Y<sub>2</sub>PdSe (space group Cmcm) by r2SCAN+rVV10 -> calculated energy gap 0.00 eV
Gd<sub>3</sub>CuO<sub>6</sub> (space group P-1), temperature: 300 by r2SCAN+U (remark: without scattering by spins) -> r2SCAN+U Boltzmann-transport lattice thermal conductivity κ<sub>l</sub> along the highest-κ direction at 300 K 4.18 W m⁻¹ K⁻¹, orientation-averaged κ<sub>ph</sub> at 300 K with all elements monoisotopic (Boltzmann transport, r2SCAN with a Hubbard U correction) 3.84 W m⁻¹ K⁻¹, κ<sub>ph</sub>,a (300 K, r2SCAN+U BTE) 4.13 W m⁻¹ K⁻¹, lattice thermal conductivity along the b axis at 300 K (BTE, r2SCAN+U) 4.04 W m⁻¹ K⁻¹, phonon thermal conductivity in the c direction at 300 K from the BTE with r2SCAN+U force constants 3.36 W m⁻¹ K⁻¹
Cd<sub>4</sub>GeS<sub>6</sub> (space group Cc) by AMSET without the carriers' screening of phonons (r2SCAN's bands fitted to HSE06's, with spin-orbit coupling) -> ratio of POP to total scattering rate for electrons in the pristine crystal at T = 300 K 97 %, n-type power factor anisotropy at 300 K (AMSET, best-axis peak over worst-axis value at the same doping) 1.1, maximum n-type power factor along the best axis at 300 K (AMSET) 1.8 μW/(cm K²), σ (AMSET, n<sub>e</sub> = 10¹⁹ cm⁻³, T = 300 K) 103 S/cm, μ<sub>n</sub> from AMSET at 300 K and 10¹⁹ electrons/cm³ 64 cm²/Vs
Ta<sub>2</sub>SiC (space group P6<sub>3</sub>/mmc) by r²SCAN -> calculated energy gap 0.00 eV